Computed values

## K2PtI2Br2 [Cmmm]
TPSS results
remark: doubtful: it includes the strain energy of another functional's geometry
energy of mixing from K2PtBr4 and K2PtI4 in the P4/mmm structure: 3.813 meV/atom